DFT results

K₂CaCeO₄ (#10)
functional: DFT (r2SCAN)
distance to the next valence band: 0.29 eV